Simulation summary

Crystal & Symmetry & System & Theory & Remark & Result & lab value \\
\hline
PtSSe & - & 2D sheet, -3% biaxial strain in its plane & LDA & - & electron affinity 4.56 eV & - \\
PdCo3 & R-3m & -1.5% biaxial strain in the (0001) plane & PET-OMat-S (machine-learned potential) & - & energy difference ΔE with respect to the unstrained lattice 7.470 meV per atom; mean biaxial stress (tension positive) -6.764 GPa & - \\
niobium dioxide & I4$_{1}$/a & -0.8% uniaxial strain along [001] & r2SCAN & - & avg. transverse strain ε$_{T}$ 0.272 % & - \\
beta-titanium & - & - & PBEsol & - & unit-cell parameter a 3.208 Å; density 4.817 g/cm³; mean nearest-neighbor separation 2.778 Å & a = 3.307 Å (beta, bcc (W type), above 900 C), density = 4.32 g/cm³ (β, bcc, high-temperature phase, actual measurement temperature unclear) \\
Ga$_{2}$Sb$_{2}$S$_{3}$Te$_{3}$ & Cm & - & PBE+D3(BJ) & - & ΔE$_{f}$ -0.31 eV/atom & - \\
ZrHfSi$_{3}$ & Cc & -3.6% biaxial strain in the (001) plane & PBEsol & - & density of states within about 0.2 eV of the Fermi energy 0.456 states/eV per atom & - \\
ZnPt$_{3}$ & Pm$\bar{3}$m & on the lattice of Ag3Zn & PBE & without LO-TO splitting & highest-frequency Γ mode without LO–TO splitting 129 1/cm & - \\
anti-ReO3 copper(I) nitride & - & -2.4% uniaxial strain along [001] & PBEsol & - & energy difference ΔE with respect to the unstrained lattice 7.585 meV per atom; tension-positive uniaxial stress -6.974 GPa & - \\